Crystal	Symmetry	Case	Method	Remark	Result
alpha-Al2O3	R-3c	C on Al's site next to C on O's site, charge -3, C1 symmetry, local vibrational mode: the only one, mainly a stretch of C-C	DFT (r2SCAN)	its lab check passed, but had no case like this	harmonic frequency 1929 cm⁻¹; harmonic frequency with both ¹²C atoms of the defect replaced by ¹³C 1853 cm⁻¹
diamond cubic Si	-	N$_\text{i}$-Bi$_\text{Si}$, charge 0, Cs symmetry, local vibrational mode: the highest of 3	PBEsol at r2SCAN's lattice	-	harmonic frequency calculated in the 64-atom host supercell with one k-point 1002 cm⁻¹
cubic Y2O3	Ia-3	Si on Y's site, charge +1, C2 symmetry, local vibrational mode: the 2nd highest of 4	DFT (r2SCAN)	its lab check passed, but had no case like this	harmonic frequency 772 cm⁻¹; harmonic LVM frequency ω with ³⁰Si instead of ²⁸Si as the defect Si atom 765 cm⁻¹
aminated monoclinic HfO2(001), with 3.8 bridging NH2 and 3.8 bridging OH per nm²	-	band of the antisymmetric Hf-O stretch of OH bonded to two Hf (mixed with the skeletal bend at Hf bonded to N and six O; 4 modes per cell), A$_{cell}$ = 1.1 nm²	DFT-PBEsol	such values missed their lab check in r2SCAN+rVV10; less sure, as it couples to atoms that were held	intensity-weighted ⟨ν̃_harm⟩ 506 cm⁻¹
Cl-passivated Ge(100)-2×1 surface made up of Cl–Ge–Ge–Cl dimers	-	band of the Ge-Cl stretch of Cl bonded to Ge (mixed with the motion of the slab's own bonds; 8 modes per cell), A$_{cell}$ = 1.3 nm²	rev-vdW-DF2	-	intensity-weighted ⟨ν̃_harm⟩ 396 cm⁻¹
bixbyite In2O3	Ia-3	N on O's site, charge -1, C1 symmetry, local vibrational mode: the only one, mainly a stretch of In-N	DFT (r2SCAN)	its lab check passed, but had no case like this	harmonic frequency 702 cm⁻¹; localised-mode wavenumber in the harmonic approximation for ¹⁵N rather than ¹⁴N on the defect's N site 682 cm⁻¹
Co(0001), with a full layer of H in fcc hollows	-	band of the in-plane vibration of H bonded to three Co (the 4th highest in wavenumber of 4 such; 6 modes per cell), A$_{cell}$ = 0.8 nm²	DFT-PBEsol	such values missed their lab check in r2SCAN+rVV10	intensity-weighted ⟨ν̃_harm⟩ 925 cm⁻¹
cubic Mg1 O1	Fm$\bar{3}$m	F$_\text{O}$-B$_\text{Mg}$, charge +1, Cs symmetry, local vibrational mode: the 2nd highest of 3	RPBE at r2SCAN's lattice	its lab check passed, but had no case like this	harmonic frequency 734 cm⁻¹
gaseous Os(OH)⁺	-	quintet, cation of: hydroxoosmium	ωB97X-D3(BJ)	-	harmonic vibrational frequency of mode 1 of 3 (ascending order) 696 cm⁻¹; harmonic vibrational frequency of mode 2 of 3 (ascending order) 793 cm⁻¹; harmonic vibrational frequency of mode 3 of 3 (ascending order) 3747 cm⁻¹
bare AlN(10-10)	-	band of the antisymmetric Al-N stretch of N bonded to two Al and Mo (mixed with the skeletal bend at Mo bonded to Cl, N and two O; one mode per cell) at the reacting site after the step MoO2Cl2 → MoO2Cl* + Cl*, A$_{cell}$ = 0.9 nm²	DFT-PBEsol	the product may have lower forms	harmonic vibrational frequency 696 cm⁻¹
InGaZnO4	P2/m	interstitial N, Ga and Zn ordered in rows, charge +3, C1 symmetry, local vibrational mode: the highest of 3 found about its light atoms, mainly a stretch of O-N	DFT (r2SCAN)	its lab check passed, but had no case like this; further local modes may be missing	harmonic frequency 1321 cm⁻¹; localised-mode wavenumber in the harmonic approximation for ¹⁵N rather than ¹⁴N on the defect's N site 1295 cm⁻¹; harmonic frequency ω with an O atom 1.25 Å away from the defect's N labeled as ¹⁸O instead of ¹⁶O 1293 cm⁻¹
beta-Si$_{3}$N$_{4}$	P6$_{3}$/m	P$_\text{Si}$-C$_\text{Si}$, charge +1, Cs symmetry, local vibrational mode: the 2nd highest of 5	DFT (r2SCAN)	-	harmonic frequency 1248 cm⁻¹; ω$_{harm}$ (¹²C → ¹³C at the defect's C) 1237 cm⁻¹; mode wavenumber in the harmonic approximation (one N 1.54 Å from the defect's P labelled as ¹⁵N rather than ¹⁴N) 1219 cm⁻¹
wurtzite GaN	P63mc	S on N's site next to interstitial N, charge 0, Cs symmetry, local vibrational mode: the 2nd highest of 4	RPBE at r2SCAN's lattice	-	harmonic frequency 798 cm⁻¹
monoclinic ZrO2	P21/c	Ga on Zr's site next to N on O's site, charge +2, at a 3-fold site of O, C1 symmetry, local vibrational mode: the only one	DFT (r2SCAN)	its lab check passed, but had no case like this	harmonic frequency 989 cm⁻¹; localised-mode wavenumber in the harmonic approximation for ¹⁵N rather than ¹⁴N on the defect's N site 971 cm⁻¹; harmonic frequency ω with an O atom 1.41 Å away from the defect's N labeled as ¹⁸O instead of ¹⁶O 973 cm⁻¹
gaseous VBr3⁻	-	quartet, anion of: vanadium tribromide	ωB97X-D3(BJ)	-	harmonic vibrational frequency of mode 1 of 6 (ascending order) 49 cm⁻¹; harmonic vibrational frequency of mode 2 of 6 (ascending order) 50 cm⁻¹; harmonic vibrational frequency of mode 3 of 6 (ascending order) 89 cm⁻¹; harmonic vibrational frequency of mode 4 of 6 (ascending order) 187 cm⁻¹; harmonic vibrational frequency of mode 5 of 6 (ascending order) 307 cm⁻¹; harmonic vibrational frequency of mode 6 of 6 (ascending order) 308 cm⁻¹
alpha-quartz SiO2	P3221	C on O's site next to interstitial H, charge 0, C1 symmetry, local vibrational mode: the 2nd highest of 2, a bend or wag of H across its bond to C, in a phonon gap	HSE06 at r2SCAN's lattice	its lab check passed, but had no case like this	harmonic frequency 924 cm⁻¹
gaseous ZrOBr⁺	-	singlet, cation of: bromooxozirconium	ωB97X-D3(BJ)	-	harmonic vibrational frequency of mode 1 of 3 (ascending order) 182 cm⁻¹; harmonic vibrational frequency of mode 2 of 3 (ascending order) 348 cm⁻¹; harmonic vibrational frequency of mode 3 of 3 (ascending order) 1076 cm⁻¹
gaseous AsClBr	-	name: bromochloroarsenic	ωB97X-D3(BJ)	-	harmonic vibrational frequency of mode 1 of 3 (ascending order) 141 cm⁻¹; harmonic vibrational frequency of mode 2 of 3 (ascending order) 320 cm⁻¹; harmonic vibrational frequency of mode 3 of 3 (ascending order) 431 cm⁻¹
monoclinic Hf1 O4 Zr1	Pc	H$_\text{i}$-Sr$_\text{Hf}$, polar orthorhombic phase, Hf and Zr in alternate (001) planes, charge -3, C1 symmetry, local vibrational mode: the 3rd highest of 3	HSE06 at r2SCAN's lattice	-	harmonic frequency 1133 cm⁻¹
4H-SiC	P6$_{3}$mc	O$_\text{i}$-N$_\text{i}$, 4H polytype, charge -1, Cs symmetry, local vibrational mode: the 4th highest of 5, mostly of atoms other than the defect's N and O	DFT (r2SCAN)	may lie within the host's longitudinal optical band	harmonic frequency 1004 cm⁻¹; harmonic LVM frequency ω with ¹³C instead of ¹²C at one C neighbor 1.42 Å from the defect N atom 975 cm⁻¹
cubic Ca1 F2	Fm$\bar{3}$m	Va$_\text{F}$-O$_\text{F}$, charge 0, C2v symmetry, local vibrational mode: the 2nd highest of 3	RPBE at r2SCAN's lattice	may lie within the host's longitudinal optical band	harmonic frequency 453 cm⁻¹
sinoite (Si$_{2}$N$_{2}$O)	-	Va$_\text{N}$-B$_\text{Si}$, charge 0, C1 symmetry, local vibrational mode: the 2nd highest of 2, mostly of atoms other than the defect's B, in a phonon gap	RPBE at r2SCAN's lattice	its lab check passed, but had no case like this; may lie within the host's longitudinal optical band	harmonic frequency 777 cm⁻¹
zincblende InP	F$\bar{4}$3m	H$_\text{i}$-C$_\text{P}$, charge 0, C3v symmetry, local vibrational mode: the 2nd highest of 4, a bend or wag of H across its bond to C, 2-fold degenerate	RPBE at r2SCAN's lattice	-	harmonic frequency calculated in the 64-atom host supercell with one k-point 685 cm⁻¹
gaseous FeOF2	-	name: difluorooxoiron	ωB97X-D3(BJ)	-	harmonic vibrational frequency of mode 1 of 6 (ascending order) 157 cm⁻¹; harmonic vibrational frequency of mode 2 of 6 (ascending order) 203 cm⁻¹; harmonic vibrational frequency of mode 3 of 6 (ascending order) 229 cm⁻¹; harmonic vibrational frequency of mode 4 of 6 (ascending order) 651 cm⁻¹; harmonic vibrational frequency of mode 5 of 6 (ascending order) 786 cm⁻¹; harmonic vibrational frequency of mode 6 of 6 (ascending order) 976 cm⁻¹
gaseous CoI2⁻	-	triplet, anion of: cobalt diiodide	ωB97X-D3(BJ)	-	harmonic vibrational frequency of mode 1 of 4 (ascending order) 65 cm⁻¹; harmonic vibrational frequency of mode 2 of 4 (ascending order) 68 cm⁻¹; harmonic vibrational frequency of mode 3 of 4 (ascending order) 134 cm⁻¹; harmonic vibrational frequency of mode 4 of 4 (ascending order) 293 cm⁻¹
gaseous MoO2Cl⁺	-	singlet, cation of: chlorodioxomolybdenum	ωB97X-D3(BJ)	-	harmonic vibrational frequency of mode 1 of 6 (ascending order) 206 cm⁻¹; harmonic vibrational frequency of mode 2 of 6 (ascending order) 216 cm⁻¹; harmonic vibrational frequency of mode 3 of 6 (ascending order) 397 cm⁻¹; harmonic vibrational frequency of mode 4 of 6 (ascending order) 514 cm⁻¹; harmonic vibrational frequency of mode 5 of 6 (ascending order) 1103 cm⁻¹; harmonic vibrational frequency of mode 6 of 6 (ascending order) 1152 cm⁻¹
gaseous AlFI2	-	name: fluorodiiodoaluminium	ωB97X-D3(BJ)	-	harmonic vibrational frequency of mode 1 of 6 (ascending order) 76 cm⁻¹; harmonic vibrational frequency of mode 2 of 6 (ascending order) 160 cm⁻¹; harmonic vibrational frequency of mode 3 of 6 (ascending order) 195 cm⁻¹; harmonic vibrational frequency of mode 4 of 6 (ascending order) 262 cm⁻¹; harmonic vibrational frequency of mode 5 of 6 (ascending order) 482 cm⁻¹; harmonic vibrational frequency of mode 6 of 6 (ascending order) 866 cm⁻¹